Simulation summary

YCuOSe (P4/nmm), point defect Vac$_{O}$ / DD-RSH-CAM (remark: further charges may be stable) / double donor level (2+/+) above E$_v$: 1.17 eV / double donor level (2+/+) below E$_c$: 1.84 eV / donor level (+/0) above E$_v$: 1.97 eV / donor level (+/0) below E$_c$: 1.04 eV
Sr$_2$Ga$_2$O$_5$(100) surface (Pbca), terminated by a half-occupied layer of Sr$_2$O$_2$, with Ga, O, O, O, Ga, SrO, SrO, Ga, O, O, O, Ga, Sr$_2$O$_2$ and Ga beneath / DFT-r2SCAN / surface energy per unit area: 1.04 J/m²
CoN (F-43m), (110) surface, ending in half a plane of CoN over CoN / DFT-r2SCAN / vertical relaxation of surface cobalt (negative towards the centre of the slab): -0.26 Å / vertical relaxation of surface nitrogen (negative towards the centre of the slab): -0.05 Å
Zr$_5$Ti$_7$O$_{24}$ (Pc), point defect O$_{i}$ / r2SCAN with HSE06 band edges / number of unpaired electrons (q = +4): 2 / number of unpaired electrons (q = +3): 1 / number of unpaired electrons (q = +2): 0.00 / number of unpaired electrons (q = +1): 1 / number of unpaired electrons (q = 0): 0.00 / number of unpaired electrons (q = -2): 0.00
Zr6ON (R32), (10-11) surface, ending in Zr over N, Zr and Zr and, on the other side, ending in Zr over O / DFT-r2SCAN / average surface energy of the two slab faces: 1.98 J/m² / average isotropic surface stress (positive = tensile): 1.9 N/m
BaPdTeO$_6$ (P312), hole self-trapping / DFT-r2SCAN / trapping energy: 0.37 eV / trap level above the valence band edge: 1.02 eV / structural distortion energy ΔE$_{dist}$: 0.65 eV / migration barrier: 0.11 eV
3R-AgScO$_2$, point defect Sc$_{i}$ / r2SCAN with HSE06 band edges / number of unpaired electrons (q = -3): 0.00
AgHgI$_2$ (P-1) / r2SCAN+rVV10 / calculated monolayer band gap: 1.97 eV / calculated minimum vertical band gap of the free-standing layer: 2.37 eV / calculated E$_g$ (monolayer, with SOC): 1.86 eV
Ca5MgTe6 (C2/m), Ca on Mg's site, in the growth that favours it most / r2SCAN+rVV10 with HSE06 band edges (remark: Its formation energy is below zero at every Fermi level, so either the crystal takes up this defect in bulk, or a competing phase that would limit it isn't listed) / formation energy (E$_F$ = E$_g$/2): -0.20 eV
m-HfO$_2$, W$_{Hf}$-Sr$_{Hf}$ / DFT-r2SCAN / lowest energy found at a separation of 4.54 Å relative to the nearest-neighbor pair (charge state 0): 0.64 eV
rutile SnO$_2$ (P4$_2$/mnm), point defect Ru$_{Sn}$ / DFT-HSE06 (remark: further charges may be stable) / no-phonon line energy for electron trapping by the defect in charge state +1: 1.57 eV / reorganization energy for electron capture by the q = +1 defect: 0.66 eV / average phonon energy for electron capture in charge state +1: 78 meV / lower bound on the HR factor for electron capture at charge +1: 8.4 / classical nonradiative multiphonon (NMP) barrier for electron capture in charge state +1: 0.31 eV / peak emission energy E$_{em}$ for electron capture at charge +1 (if radiative): 0.91 eV
InV3O8 (P1) / r2SCAN+U / calculated E$_g$^dir: 1.10 eV
CdZn$_4$Se$_5$ (I-4m2), point defect Vac$_{Se}$, defect at 4f (0, 0.5, 0.06), synthesis conditions under which it forms most readily / r2SCAN with HSE06 band edges (remark: further charges may be stable) / formation energy in the +2 charge state with the Fermi level at the valence band maximum: -0.38 eV / formation energy in the +1 charge state with the Fermi level at the valence band maximum: 0.79 eV / formation energy in the 0 charge state with the Fermi level at the valence band maximum: 1.36 eV
HgCdSe$_2$(30-1) surface (Cm), HgCdSe$_2$-terminated, with HgCdSe$_2$ beneath, from the bulk band edges / r2SCAN+rVV10 / ionization energy: 5.72 eV
kesterite Cu$_2$ZnSnS$_4$, vanadium substituting for tin / r2SCAN with HSE06 band edges / zero-phonon transition energy for hole capture by the q = -1 defect: 0.81 eV / relaxation energy for hole capture in charge state -1: 0.07 eV / emission maximum assuming radiative hole capture by a center of charge -1: 0.74 eV / spectral width of the emission at T = 300 K (h⁺ capture, initial q = -1): 0.15 eV
C$_{12}$H$_{12}$Br$_2$CdN$_2$O$_2$ (P-1) / r2SCAN+rVV10 / overall nucleus-to-nucleus thickness of the 2D sheet: 9.45 Å / basal spacing of the crystal: 7.89 Å / minimum interatomic separation between neighbouring layers: 2.23 Å
zinc-blende InP (F-43m), P$_{In}$-N$_{P}$ / DFT-HSE06 / binding energy (Fermi energy at the valence band edge, positive = bound): -0.05 eV / binding energy (Fermi energy at mid-gap, positive = bound): 0.04 eV / binding energy (Fermi energy at the conduction band edge, positive = bound): 0.76 eV / binding energy (neutral defects, positive = bound): 0.76 eV
Zn(N$_3$)$_2$ (P2$_1$/c), point defect O$_{N}$, 4e (0.16, 0.54, 0.67) / r2SCAN+rVV10 with HSE06 band edges / transition level (+/-) above E$_v$: 1.68 eV / transition level (+/-) below E$_c$: 3.22 eV
Heusler MgNi$_2$Sb(100) surface, terminated by a half-occupied layer of MgSb, with 2 Ni beneath / DFT-r2SCAN / mean in-plane tensile surface stress: 0.5 N/m
TaNbO5 (C2/c), random alloy / DFT-r2SCAN / V/N: 12.0 Å³/atom
monoclinic ZrMo$_2$O$_8$(001) surface (C2/c), O-terminated, with O and O beneath / DFT-r2SCAN / vertical relaxation of surface oxygen (negative towards the centre of the slab): 0.06 Å
tetragonal double perovskite Sr$_2$GaSbO$_6$, point defect H$_{i}$, optimal growth conditions for forming the defect / r2SCAN with HSE06 band edges / formation energy in the +1 charge state with the Fermi level at the valence band maximum: -1.30 eV / formation energy in the 0 charge state with the Fermi level at the valence band maximum: 1.92 eV
HfZr$_3$O$_8$ (P1), point defect N$_{O}$, 1a site at (0.34, 0.36, 0.4) / DFT-HSE06 (remark: further charges may be stable) / transition level (3+/+) above E$_v$: 1.71 eV / transition level (3+/+) below E$_c$: 3.85 eV / donor level (+/0) above E$_v$: 1.99 eV / donor level (+/0) below E$_c$: 3.56 eV / acceptor level (0/-) above E$_v$: 2.17 eV / acceptor level (0/-) below E$_c$: 3.39 eV
AgGa$_{0.733}$Al$_{0.267}$O$_2$ (R-3m), random substitutional alloy / DFT-HSE06 / calculated bandgap energy: 2.25 eV
gamma-WO$_3$, point defect Li$_{i}$, optimal growth conditions for forming the defect / r2SCAN with HSE06 band edges / formation energy in the +1 charge state with the Fermi level at the valence band maximum: -2.66 eV / formation energy in the 0 charge state with the Fermi level at the valence band maximum: 0.23 eV
Ni$_5$Pt$_2$(001) surface (C2/m), terminated by a half-occupied layer of Ni, with Pt beneath / DFT-r2SCAN / mean in-plane tensile surface stress: 2.4 N/m
MgF$_2$ (I4$_1$/amd), F$_{i}$ migration, ion charge: -1, path: the easiest / HSE06 on a learned potential's paths / activation energy for migration: 0.08 eV
HfS$_2$ (P6$_3$/mmc), point defect N$_{S}$, optimal growth conditions for forming the defect / r2SCAN+rVV10 with HSE06 band edges (remark: further charges may be stable) / formation energy in the +1 charge state with the Fermi level at the valence band maximum: 2.17 eV / formation energy in the 0 charge state with the Fermi level at the valence band maximum: 2.06 eV / formation energy in the -1 charge state with the Fermi level at the valence band maximum: 2.17 eV
Cu3Sn(PO4)4 (Pm), (101) surface, ending in 2 O over O / DFT-r2SCAN / workfunction: 7.67 eV
melilite-type Sr$_2$MgGe$_2$O$_7$, point defect H$_{i}$, optimal growth conditions for forming the defect / r2SCAN with HSE06 band edges (remark: further charges may be stable) / formation energy (E$_F$ = E$_g$/2): 0.41 eV
ZnSO4 (Pnma), Zn vacancy / r2SCAN with HSE06 band edges (remark: By its imaginary polar vibration the perfect crystal would distort at 0 K, and these numbers are for the undistorted form) / number of unpaired electrons (q = -1): 1 / number of unpaired electrons (q = -2): 0.00
Pr4N2Te3 (Pnma), (011) surface, ending in Te over Pr / r2SCAN+rVV10 (remark: 4f levels left out) / mean in-plane tensile surface stress: -0.3 N/m